Calculated properties

- Ca2LaAg2Al7 in R-3m: r2SCAN width of the hyperbolic region 0.00 eV, mean imaginary part of the interband dielectric function from 800 to 2500 nm 38
- hexagonal HoNiSn in P-62m, no. 189: r2SCAN bare intraband plasma frequency ħω_p 2.96 eV, minimum Drude plasma frequency over polarization directions 2.47 eV, lowest plasmon frequency 14.77 eV, solar-weighted absorptance of an optically thick sample 46 %, T_vis of a 10 nm film 27 %, width of the hyperbolic region 0.00 eV
- tetragonal Hf2ZrRu5B2 in P4/mbm, no. 127: r2SCAN reflectance at a wavelength of 450 nm 55 %, reflectance at a wavelength of 550 nm 51 %, reflectance at a wavelength of 633 nm 48 %, reflectance at a wavelength of 650 nm 48 %
- orthorhombic Cs5SbO in Immm, no. 71: r2SCAN+rVV10 DOS effective mass md* of the conduction band 0.25 m₀, effective density of states in the conduction band at room temperature 3.1e+18 cm⁻³, energy offset of the second conduction band from the first 1.19 eV, effective mass of a hole (m*h) 0.94 m₀, hole DOS effective mass 3.8 m₀, effective density of states at the valence band edge at room temperature 1.9e+20 cm⁻³
- cubic BaAu2F12 in P-43m, no. 215: r2SCAN average net Bader charge per Ba atom 1.82 e, average net Bader charge per Au atom 2.21 e, average net Bader charge per F atom -0.52 e
- orthorhombic CrRh3Pt2 in Cmmm, no. 65: r2SCAN plasma frequency 3.78 eV, root-mean-square Fermi velocity 2.55 ×10⁵ m/s, ρλ 9.85 ×10⁻¹⁶ Ω m², smallest intraband plasma frequency 2.99 eV, largest principal value of ωp 4.25 eV, product of resistivity and electron mean free path along the most favourable axis 8.00 ×10⁻¹⁶ Ω m²
- rhombohedral Mn2SeBr2 in R-3m, no. 166: r2SCAN+rVV10 minimum manganese–bromine bond distance d_min 2.68 angstrom, minimum manganese–selenium bond distance d_min 2.71 angstrom
- tetragonal ScNi4B4 in P42/nmc, no. 137: r2SCAN absorptive part of the interband relative permittivity at 0.5 eV 58, absorptive part of the interband relative permittivity at 0.75 eV 39, absorptive part of the interband relative permittivity at 1 eV 39, absorptive part of the interband relative permittivity at 1.25 eV 30, absorptive part of the interband relative permittivity at 1.5 eV 20, absorptive part of the interband relative permittivity at 2 eV 23